Computed values

HSE03 predicts that a nanosheet of In5GaTe6 has a CBM depth below vacuum of 3.78 eV.

SCAN gives a (001)-oriented surface of cerussite (PbCO3) (17.1 Å thick film) (remark: doubtful: it includes the strain energy of another functional's geometry) a specific surface energy of 0.34 J/m2.

PBE+D3(BJ) predicts that a nanosheet of HfZrSe3Te [Pm] (2-layer-thick film) has an average nearest-neighbour interatomic distance of 2.703 Å, a distance between the outermost atomic planes of 9.764 Å and an average interlayer distance d of 6.290 Å.

In experiments on TiSi2 (Fddd), the work function is 4 eV (approximate mid-value of reported values). GGA-PBEsol gives the (100) surface of C54 TiSi2 [Fddd] (3.6 Å film) a work function φ of 3.95 eV.

LDA gives Hf2ZrC3 [Immm] a unit-cell parameter a of 3.251 Å, a unit-cell edge length b of 4.598 Å, a lattice parameter c of 9.755 Å, a density of 11.03 g/cm³, an average nearest-neighbour interatomic distance of 2.291 Å and a minimum nearest-neighbour distance of 2.287 Å.

GGA-PBEsol predicts that a neutral vacancy on the Ag sublattice (6-fold site) in BaAg5 [P6/mmm] (supercell size: 36 atoms) has a mean outward relaxation of the nearest neighbours around the defect of 0.001 Å and a maximum change in position of a host atom of 0.211 Å.

GGA-PBEsol predicts that Ti5RuAl10 [P4mm] has a formation enthalpy of -0.45 eV atom⁻¹.

HSE06@PBE predicts that a nanosheet of BiSb3S3Te3 [Cm] (2-layer-thick film) (remark: doubtful: the step to a band edge, which was taken from another method's bands, may not hold here) has a calculated band gap of 0.54 eV.

HSE06@PBE predicts that the (10-10) surface of K2PtF6 [P-3m1] (15.3 Å film) has an ionization potential of 7.41 eV.

LDA gives a nanosheet of TiPBr [P3m1] (2-layer-thick film) (remark: doubtful) an ionization potential of 5.23 eV.

revPBE+D3(BJ) predicts that LiLaGa6 [P4/mmm] has a calculated band gap of 0.00 eV.

r2SCAN+SOC gives a film, in (010) orientation, of MgAl5 (slab thickness ca. 7 Å, Miller indices {110} in the underlying cubic lattice, Si substitution at the outermost Al positions) a work function φ of 3.88 eV.

GGA-PBEsol gives a Nb dopant on a Ti site (next to 2 Ge and 8 Si) in ordered TiGe0.5Si1.5 [P2] (dopant: Nb, 25%) a unit-cell parameter a of 4.837 Å, a unit-cell edge length b of 8.299 Å, a lattice parameter c of 4.921 Å, a mean dopant-site bond length (CN = 10) of 2.707 Å and a change in average atomic volume of 0.987 %.

LDA gives a neutral vacancy on the Ru sublattice in CsCl-type RuAl (supercell size: 32 atoms) an electronic density of states near the Fermi level (within about 0.4 eV) of 0.746 states/eV per atom.

HSE06@PBE gives Zr3Se2S4 [P-1] a calculated direct gap Eg,dir of 2.145 eV.

GGA-PBE predicts that TiNbCN(11-20) surface [R3m] (6.2 Å thick film) has a work function φ of 3.75 eV.

SevenNet-0 (machine-learned potential) gives PtNiAl3(11-20) surface [P3m1] (6.2 Å thick film) a specific surface energy of 1.15 J/m2.

HSEsol gives In5P2AsSb2(11-20) surface [R3m] (6.5 Å thick film) a calculated direct gap Eg,dir of 1.093 eV.

LDA predicts that the (11-20) surface of NiSnSb2 [R3m] (8.3 Å film) has an electronic density of states near the Fermi level (within about 0.2 eV) of 0.513 states/eV per atom.

r²SCAN gives Pt2Ni2Ga3Al3 [Pm] (remark: doubtful: it includes the strain energy of another functional's geometry) a formation enthalpy of -0.68 eV atom⁻¹.

MACE-MPA-0 (machine-learned potential) predicts that a W dopant on a Hf site in SrHfSb4 [Aem2] (1 out of 4) has a substitutional energy of 2.22 eV.

PET-OMat-S+D3(BJ) (machine-learned potential) gives Ga4TeSe2S [P3m1] a formation enthalpy of -0.50 eV atom⁻¹.

GGA-PBEsol predicts that a Se dopant on a S site (site 2 of 4) in ordered ZnS0.8Te0.2 [Cm] (1 out of 12) has a unit-cell parameter a of 6.762 Å, a unit-cell edge length b of 3.904 Å, a lattice parameter c of 16.12 Å, a mean dopant-site bond length (CN = 4) of 2.444 Å and a change in average atomic volume of 1.036 %.

HSE06@PBE gives Mg3Zn3SSe5 [Cm] a calculated direct gap Eg,dir of 2.569 eV.